Crystal  Symmetry  Case  Method  Remark  Result
ZrB2  P6/mmm  interstitial Mo  r²SCAN  not checked against measurements; may not be converged with the cell's size; it pushes an atom of B off its site  Mo defect formation energy (reference: elemental bulk Mo) 12.11 eV
Pca2_1 ZrO₂ (101) slab in vacuum (6 cation layers)  -  polar axis c, with 3 H2O taken up on each face and 1 × (H⁺ taken off on the positive face and H⁺ added on the negative face) per 37 Å² cell  r2SCAN+rVV10  not checked against measurements  average Bader charge per cation in cation layer 1 from the P+ surface 2.68 e; average Bader charge per cation in cation layer 2 from the P+ surface 2.69 e; average Bader charge per cation in cation layer 3 from the P+ surface 2.68 e; average Bader charge per cation in cation layer 4 from the P+ surface 2.68 e; average Bader charge per cation in cation layer 5 from the P+ surface 2.68 e; average Bader charge per cation in cation layer 6 from the P+ surface 2.68 e
a-InGaZnO (In:Ga:Zn = 1:3:2)  -  In atom (neighbours O at 2.12, 2.16, 2.22, 2.24 and 2.35 Å; nearest metal Zn at 3.05 Å; 1.95 Å from the defect) with the most spin in its sphere at an O vacancy (charge +1; the missing O was bonded to 1 In and 2 Zn; nearest metals In at 2.0 Å, Zn at 2.0 Å, Zn at 2.5 Å, In at 3.4 Å and In at 3.4 Å)  r²SCAN  a learned potential made the glass; this form is never the stable one in HSE06  s-projected atomic spin population (PAW sphere) 0.103 electrons; p spin population ρp inside the atom's PAW sphere 0.073 electrons; net spin of d character in the atom's projector augmented-wave sphere 0.010 electrons
aqueous [HfF7]³⁻  -  capped trigonal prismatic, singlet  ωB97M-V/SMD//B3LYP-D4 with 12 explicit outer waters  -  total charge on the outer waters from IAO population analysis -0.68 e
gas-phase dissociative electron attachment e⁻ + B(allyl)Me2 → B(allyl)Me + CH3⁻  -  -  PBE0-D3(BJ)//ωB97X-D3(BJ)  not checked against measurements  minimum energy thermochemically required for the reaction at 0 K 3.48 eV
aqueous-phase hydrolysis of the Si-N linkage by H₃O⁺ in the Si(CH₃)(OH)₂-NHSiH₃ cluster representing SiCN  -  3 further explicit waters, etchant at 1 mol/L, associative path  ωB97M-V/SMD//B3LYP-D4  this method missed its lab check; the change with temperature is unreliable; ωB97M-V's Si-N barriers are far below those from measured etch rates  Gibbs free energy barrier at 80 °C (largest rise from the reactants or any preceding minimum) 53.3 kJ mol⁻¹; log10 of the Eyring rate constant per bond (s⁻¹) at 80 °C and 1 M etchant 5.0; Gibbs free energy barrier at 160 °C (largest rise from the reactants or any preceding minimum) 71.4 kJ mol⁻¹; log10 of the Eyring rate constant per bond (s⁻¹) at 160 °C and 1 M etchant 4.3
diamond (C)  -  Fe at a substitutional site, neutral  GGA-PBEsol  from a small supercell, whose images affect the defect strongly  isotropic on-site force constant of Fe 43.9 eV/Å²
gaseous MoOCl2(NHMe2)  -  name: dichloro(dimethylamine)oxomolybdenum  ωB97M-V//ωB97X-D3(BJ)  not checked against measurements; a ground state's spin is unsure  IE_ad 7.31 eV